With r2SCAN+rVV10, we obtain for MoOCl4 adsorbed on bare TiC(100) slab (lateral cell area: 1.21 nm²) a closest approach of the molecule's Mo to any surface C atom of 2.06 Å, a closest approach of the molecule's Cl to any surface Ti atom of 2.42 Å, a closest approach of the molecule's O to any surface Ti atom of 2.07 Å, a max. Δd/d0 of the molecule's Mo-Cl bonds on adsorption of 14 % and a net Bader charge of the adsorbed molecule of -1.00 e.